Calculated properties

Compound & System & Method & Remark & Change from the bulk in the spacing between cation layers 1 and 2 (counted from the surface, mean of both faces) [%] & Change from the bulk in the spacing between cation layers 2 and 3 (counted from the surface, mean of both faces) [%] & Change from the bulk in the spacing between cation layers 3 and 4 (counted from the surface, mean of both faces) [%] \\
\hline
substrate-free ZrO$_2$ film 6 cation layers thick, cut parallel to the (010) plane of the monoclinic P21/c crystal & adsorbate: O as peroxide, atoms added per face per cell: 2, cell area: 27 Å² & r²SCAN+rVV10 & not checked against measurements & -9.2 & 1.7 & -0.6 \\